With PBEsol, we obtain for GaAlP$_2$ (P3m1, No. 156) (keeping the GaAlAs$_2$ lattice) a lowest optical phonon at the zone centre (negative if imaginary) of 72.84 cm⁻¹.

With PET-OMat-S (machine-learned potential), we obtain for In$_3$NPAs (P3m1, No. 156) a lowest optical phonon at the zone centre (negative if imaginary) of 36.87 cm⁻¹.

With PBE, we obtain for B2 CoAl (biaxial ε$_∥$ = -1%, (001) plane) a lowest optical phonon at the zone centre (negative if imaginary) of 333.3 cm⁻¹.

Calculations on cassiterite (SnO$_2$) ([100] axis strained uniaxially by +0.75%) with PBE yield a lowest optical phonon at the zone centre (negative if imaginary) of 111.9 cm⁻¹.

Calculations on Ba$_2$ZnTeO$_6$ (Fm$\bar{3}$m, No. 225) (biaxial ε$_∥$ = -2%, (001) plane) with PBEsol yield a lowest optical phonon at the zone centre (negative if imaginary) of 72.79 cm⁻¹.

Calculations on Nb$_3$WC$_2$ (Cm, No. 8) with PET-OMat-S (machine-learned potential) yield a lowest optical phonon at the zone centre (negative if imaginary) of 129.5 cm⁻¹.

Calculations on Ga$_5$AlN$_6$ (R3, No. 146) with PET-OMat-S (machine-learned potential) yield a lowest optical phonon at the zone centre (negative if imaginary) of 149.7 cm⁻¹.

Calculations on Heusler YAu2In (Fm-3m) with AM05 yield a lowest optical phonon at the zone centre (negative if imaginary) of 75.80 cm⁻¹.

With MACE-MPA-0 (machine-learned potential), we obtain for CsBiO$_2$ (C2/c, No. 15) a lowest optical phonon at the zone centre (negative if imaginary) of 45.42 cm⁻¹.

Calculations on ScInO$_3$ (Cm, No. 8) with MACE-MPA-0 (machine-learned potential) yield a lowest optical phonon at the zone centre (negative if imaginary) of 56.76 cm⁻¹.

With PBEsol, we obtain for α-quartz SiO$_2$ (P3$_2$21, No. 154) (biaxial ε$_∥$ = +2.4%, (0001) plane) a lowest optical phonon at the zone centre (negative if imaginary) of 105.5 cm⁻¹, a mean electronic relative permittivity of 2.421, a long-wavelength refractive index (mean over directions) of 1.556 and a birefringence (extraordinary less ordinary index) of 0.002. Experimentally, unstrained SiO2 (quartz, P3121) has a refractive index of 1.54 (at 633 nm) and a size of the birefringence of 0.009 (amethyst quartz). Experimentally, unstrained SiO2 (α-quartz, P3121) has an electronic permittivity of 2.4.

With PBEsol, we obtain for Al$_2$InGaO$_6$ (P$\bar{3}$m1, No. 164) a lowest optical phonon at the zone centre (negative if imaginary) of 97.76 cm⁻¹, a mean electronic relative permittivity of 3.896, a long-wavelength refractive index (mean over directions) of 1.974 and a birefringence (extraordinary less ordinary index) of -0.068.

With vdW-DF-C09, we obtain for Pb$_2$ZrSnO$_6$ (P4mm, No. 99) a lowest optical phonon at the zone centre (negative if imaginary) of -114.5 cm⁻¹.

Calculations on a 2D form of GeBi$_2$Te$_4$ (+1.6% in-plane biaxial strain) with MACE-MPA-0 (machine-learned potential) yield a lowest optical phonon at the zone centre (negative if imaginary) of 25.34 cm⁻¹.

Calculations on ThPd$_2$Si$_2$ (I4/mmm, No. 139) (biaxial ε$_∥$ = +0.8%, (001) plane) with r2SCAN yield a lowest optical phonon at the zone centre (negative if imaginary) of 89.23 cm⁻¹.

Calculations on FePdAgIn (F$\bar{4}$3m, No. 216) (external pressure of 4 GPa) with PBEsol yield a lowest optical phonon at the zone centre (negative if imaginary) of 125.4 cm⁻¹.